{"formula": "GaAl3N4", "sg": "I-42m", "case": "neutral Al vacancy (site 1 of 2), 40-atom cell", "xc": "r2SCAN", "avg. 1NN radial relaxation around the defect (+ outward, − inward) [angstrom]": 0.216, "largest host-atom relaxation distance [angstrom]": 0.216}
{"formula": "TiPdGe", "sg": "F-43m", "case": "neutral Ti-on-Ge antisite, 24-atom cell", "xc": "r2SCAN", "avg. 1NN radial relaxation around the defect (+ outward, − inward) [angstrom]": -0.073, "largest host-atom relaxation distance [angstrom]": 0.073}
{"formula": "Rh3NiAl4", "sg": "P4/mmm, No. 123", "case": "neutral Rh-on-Al antisite (8-fold site), 32-site supercell", "xc": "r2SCAN", "avg. 1NN radial relaxation around the defect (+ outward, − inward) [angstrom]": 0.050, "largest host-atom relaxation distance [angstrom]": 0.056}
{"formula": "Sn4Sb2TeSe", "sg": "Fmm2, No. 42", "case": "neutral Sn vacancy (next to 2 Sb, 2 Se and 2 Te), 32-site supercell", "xc": "r2SCAN", "avg. 1NN radial relaxation around the defect (+ outward, − inward) [angstrom]": 0.051, "largest host-atom relaxation distance [angstrom]": 0.363}
{"formula": "Ti7WCu8", "sg": "Amm2, No. 38", "case": "neutral Ti vacancy (site 5 of 5), 32-site supercell", "xc": "r2SCAN", "avg. 1NN radial relaxation around the defect (+ outward, − inward) [angstrom]": -0.085, "largest host-atom relaxation distance [angstrom]": 0.247}
{"formula": "TaRh2", "sg": "P6_3/mmc, No. 194", "case": "neutral Ta vacancy, 36-site supercell", "xc": "r2SCAN", "avg. 1NN radial relaxation around the defect (+ outward, − inward) [angstrom]": -0.181, "largest host-atom relaxation distance [angstrom]": 1.369}
{"formula": "Nb3Mo3CN5", "sg": "P3m1, No. 156", "case": "neutral Nb vacancy (site 3 of 3), 48-site supercell", "xc": "r2SCAN", "avg. 1NN radial relaxation around the defect (+ outward, − inward) [angstrom]": 0.057, "largest host-atom relaxation distance [angstrom]": 0.082}
{"formula": "Cr2TiZr2N5", "sg": "R3m, No. 160", "case": "neutral Cr vacancy (site 1 of 2), 40-site supercell", "xc": "PBEsol", "remark": "not the ground state", "avg. 1NN radial relaxation around the defect (+ outward, − inward) [angstrom]": 0.087, "largest host-atom relaxation distance [angstrom]": 0.112}
{"formula": "LaRuIrP2", "sg": "P4/nmm, No. 129", "case": "neutral Ru vacancy, 30-site supercell", "xc": "r2SCAN", "avg. 1NN radial relaxation around the defect (+ outward, − inward) [angstrom]": 0.088, "largest host-atom relaxation distance [angstrom]": 0.101}
{"formula": "Ga4NP2As", "sg": "Pmm2, No. 25", "case": "neutral Ga vacancy (next to 4 P), 32-site supercell", "xc": "r2SCAN", "avg. 1NN radial relaxation around the defect (+ outward, − inward) [angstrom]": -0.214, "largest host-atom relaxation distance [angstrom]": 0.272}
{"formula": "Ca3Pd2In3Ge", "sg": "P31m, No. 157", "case": "neutral In vacancy, 27-site supercell", "xc": "r2SCAN", "avg. 1NN radial relaxation around the defect (+ outward, − inward) [angstrom]": 0.009, "largest host-atom relaxation distance [angstrom]": 0.306}
{"formula": "Sc4InGeC2", "sg": "P-6m2, No. 187", "case": "neutral Ge vacancy, 32-site supercell", "xc": "r2SCAN", "avg. 1NN radial relaxation around the defect (+ outward, − inward) [angstrom]": 0.056, "largest host-atom relaxation distance [angstrom]": 0.346}